Calculations on reacted HfCl4 (split into Cl3Hf (on O and Y) and Cl (on Y)) on uncovered (111) face of Y<sub>2</sub>O<sub>3</sub> in its bixbyite form (coverage = 0.52/nm2) with r2SCAN on r2SCAN+rVV10 geometries (remark: other products may be lower) yield a shift of the vacuum level by the adsorbate (relative to the adsorbate-free surface) of 1.30 eV.

Calculations on intact adsorbed RuO4 on non-crystalline Al<sub>2</sub>O<sub>3</sub> carrying 7.2 fluorine atoms per nm² of surface (coverage = 0.90/nm2) with r2SCAN on r2SCAN+rVV10 geometries (remark: one small patch, and a learned potential made the glass; the surface is metastable, as it has a lower form) yield a shift of the vacuum level by the adsorbate (relative to the adsorbate-free surface) of -0.74 eV.

With r2SCAN on r2SCAN+rVV10 geometries, we obtain for the adsorbed product of the step O-H* + O-AlMeCl* → (O)2AlCl* + CH4 (earlier: AlMe2Cl monomer binds at O-H and loses Me as CH4) on a-Ta<sub>2</sub>O<sub>5</sub> (4.7 OH/nm²) (coverage = 0.79/nm2) (remark: one small patch, and a learned potential made the glass; the surface is metastable, as it has a lower form; the product may have lower forms) a shift of the vacuum level by the adsorbate (relative to the adsorbate-free surface) of 0.63 eV.

With r2SCAN on r2SCAN+rVV10 geometries, we obtain for the adsorbed product of the step O-SiHCl2* + NH3 → O-SiHCl(NH2)* + HCl (earlier: SiHCl3 binds at O-H and loses Cl as HCl) on α-cristobalite SiO<sub>2</sub> (101) with silanol number α<sub>OH</sub> = 4.9 nm⁻² (single silanols) (coverage = 0.61/nm2) (remark: the product may have lower forms) a shift of the vacuum level by the adsorbate (relative to the adsorbate-free surface) of -0.32 eV.

With r2SCAN on r2SCAN+rVV10 geometries, we obtain for the adsorbed product of the step O-H* + SiH(NMe2)3 → O-SiH(NMe2)2* + HNMe2 on hydroxylated wz-ZnO(0001) (5.6 μ-OH nm⁻²) (coverage = 0.92/nm2) (remark: the slab has an unscreened polarization field; the product may have lower forms) a shift of the vacuum level by the adsorbate (relative to the adsorbate-free surface) of 0.39 eV.

Calculations on intact adsorbed HfCl4 on clean, symmetrically dimerized (2×1) diamond(100) surface (coverage = 0.99/nm2) with r2SCAN on r2SCAN+rVV10 geometries (remark: a lower magnetic state wasn't used) yield a shift of the vacuum level by the adsorbate (relative to the adsorbate-free surface) of 0.31 eV.

Calculations on intact adsorbed TiCl4 on ZrO<sub>2</sub>(-111) (monoclinic, hydroxylated, bridging OH at 4.5 nm⁻²) (coverage = 0.75/nm2) with r2SCAN on r2SCAN+rVV10 geometries (remark: a bond of the surface opens) yield a shift of the vacuum level by the adsorbate (relative to the adsorbate-free surface) of 1.01 eV.

With r2SCAN on r2SCAN+rVV10 geometries, we obtain for reacted F2 (split into 2 × F (on La)) on clean (0001) surface of hexagonal La<sub>2</sub>O<sub>3</sub> (coverage = 0.83/nm2) (remark: other products may be lower) a shift of the vacuum level by the adsorbate (relative to the adsorbate-free surface) of 0.29 eV.

Calculations on reacted HBr (split into Br (with no bond to the surface) and H (on O)) on AlN(0001) surface with 3/4 of the topmost Al atoms terminated by OH and the remaining 1/4 by H<sub>2</sub>O (coverage = 1.00/nm2) with r2SCAN on r2SCAN+rVV10 geometries (remark: the slab has an unscreened polarization field; the surface is metastable, as it has a lower form; other products may be lower) yield a shift of the vacuum level by the adsorbate (relative to the adsorbate-free surface) of 1.07 eV.

With r2SCAN on r2SCAN+rVV10 geometries, we obtain for reacted SiH3(NMe2) (split into C2H8FNSi (with F from the slab, with no bond to the surface) and H (on Si)) on dimerized Si(100) (2×1) with a monolayer of F, one on each dimer atom (coverage = 0.85/nm2) (remark: other products may be lower) a shift of the vacuum level by the adsorbate (relative to the adsorbate-free surface) of -0.81 eV.

With r2SCAN on r2SCAN+rVV10 geometries, we obtain for reacted F2 (split into 2 × F (on Ti)) on anatase TiO<sub>2</sub>(001) hydroxylated to 4.7 terminal OH groups/nm² (coverage = 0.78/nm2) (remark: the real surface's full reconstruction is left out; other products may be lower) a shift of the vacuum level by the adsorbate (relative to the adsorbate-free surface) of 0.38 eV.

With r2SCAN on r2SCAN+rVV10 geometries, we obtain for intact adsorbed O2 on bare GaN(10-10) (coverage 1.01 per nm²) a shift of the vacuum level by the adsorbate (relative to the adsorbate-free surface) of 0.73 eV.

With r2SCAN on r2SCAN+rVV10 geometries, we obtain for reacted B2H6 (split into BH2 (on Hf and O) and BH4 (on Hf)) on bare monoclinic HfO2(001) (coverage 0.95 per nm²) (remark: the surface is metastable, as it has a lower form; other products may be lower) a shift of the vacuum level by the adsorbate (relative to the adsorbate-free surface) of 0.20 eV.

With r2SCAN on r2SCAN+rVV10 geometries, we obtain for reacted MeSO3H (split into CH3O3S (with no bond to the surface) and H (on N)) on amorphous Si2N2O with 1.7 NH2, 3.4 OH and 3.4 NH per nm² (coverage 0.85 per nm²) (remark: one small patch, and a learned potential made the glass; the surface is metastable, as it has a lower form; other products may be lower) a shift of the vacuum level by the adsorbate (relative to the adsorbate-free surface) of 0.33 eV.

With r2SCAN on r2SCAN+rVV10 geometries, we obtain for reacted HF (split into F (on Cu) and H (on O)) on clean Cu<sub>2</sub>O(111) slab (coverage = 0.81/nm2) (remark: another termination may be more stable; the surface is metastable, as it has a lower form; includes a rearrangement of the slab; other products may be lower) a shift of the vacuum level by the adsorbate (relative to the adsorbate-free surface) of 0.04 eV.

With r2SCAN on r2SCAN+rVV10 geometries, we obtain for intact adsorbed aniline on Si<sub>3</sub>N<sub>4</sub> (amorphous, 4.3 NH<sub>2</sub> + 4.3 NH per nm²) (coverage = 0.86/nm2) (remark: one small patch, and a learned potential made the glass; the surface is metastable, as it has a lower form) a shift of the vacuum level by the adsorbate (relative to the adsorbate-free surface) of 0.49 eV.